Calculated properties

We ran r²SCAN on La2Pd6AuB (C2/m) and found that its La 5d partial density of states at the Fermi level per eV per La atom is 0.36, its La 4f partial density of states at the Fermi level per eV per La atom is 0.042, its Pd 4d partial density of states at the Fermi level per eV per Pd atom is 0.096, its Au 5d partial density of states at the Fermi level per eV per Au atom is 0.064 and its B 2p partial density of states at the Fermi level per eV per B atom is 0.33.

When Mo2Pd6Ag (P-6m2) is calculated with r²SCAN, the real relative permittivity (n² − k²) at 633 nm is -6.1 and the imaginary part of the dielectric constant at a wavelength of 633 nm is 25.

We ran r²SCAN on MgIr2Si2 (P4/nmm) and found that its CIELAB lightness L* is 79, its a* value is 3, its b* is 0.00 and its CIE 1976 a,b chroma is 3.

When GaSnO2F (P4mm) is calculated with r²SCAN, the Sn 5p PDOS per atom integrated over occupied states is 1.1, the DOS-weighted average of E − E_VBM over occupied Sn 5p states is -3.12 eV, the O 2p PDOS per atom integrated over occupied states is 5.0, the DOS-weighted average of E − E_VBM over occupied O 2p states is -3.91 eV, the F 2p PDOS per atom integrated over occupied states is 5.6 and the DOS-weighted average of E − E_VBM over occupied F 2p states is -5.10 eV.

When La3RhIn3Ge2 (P-62m) is calculated with r²SCAN, the In 5s PDOS per atom integrated over occupied states is 1.1, the mean energy of the filled indium 5s states measured from the Fermi level is -5.98 eV, the In 5p PDOS per atom integrated over occupied states is 1.9, the mean energy of the filled indium 5p states measured from the Fermi level is -2.92 eV, the Ge 4s PDOS per atom integrated over occupied states is 1.3 and the mean energy of the filled germanium 4s states measured from the Fermi level is -8.53 eV.

We ran r2SCAN+rVV10 on In3PaBr7 (Cm) and found that its mean Bader atomic volume of indium is 31.5 Å3, its mean Bader atomic volume of protactinium is 20.8 Å3 and its mean Bader atomic volume of bromine is 37.8 Å3.

We ran r2SCAN+U on SrCrF6 (R-3) and found that its energy above hull (E_hull) is 31 meV/atom and its calculated density is 3.53 g/cc.

When Mn5GaS8 (F-43m) is calculated with r²SCAN, the plasma frequency is 1.82 eV, the root mean square (RMS) electron velocity on the Fermi surface is 2.47 ×10⁵ m/s, the ρ0λ product is 38.1 ×10⁻¹⁶ Ω m² and the spin polarization of the current is 99 %.

We ran r²SCAN on Ta3P (P4_2/n) and found that its optical reflectivity R at 450 nm is 51 %, its optical reflectivity R at 550 nm is 54 %, its optical reflectivity R at 633 nm is 55 % and its optical reflectivity R at 650 nm is 55 %.

When RbZnPuF6 (Imma) is calculated with r²SCAN, the net magnetization is 0.6 Bohr magnetons per atom.

We ran r2SCAN+rVV10 on C7H9NO (Pc) and found that its electron density-of-states effective mass is 4.7 m0, its effective density of states in the conduction band at 300 K is 2.5e+20 cm^-3, its energy difference between the first and second conduction bands is 0.12 eV, its effective mass of holes is 11 m0, its valence-band density-of-states effective mass is 17 m0 and its Nv at 300 K is 1.7e+21 cm^-3.

We ran r²SCAN on ZnGa7Al4 (P-1) and found that its unscreened free-carrier plasma energy ħω_p is 10.83 eV, its lowest unscreened intraband plasma energy over electric-field directions is 10.25 eV, its energy of the lowest plasmon mode is 14.39 eV, its −Re(ε)/Im(ε) at a wavelength of 633 nm is 3.3, its solar-weighted absorptance of an optically thick sample is 7 % and its visible light transmittance of a 10 nm film is 8 %.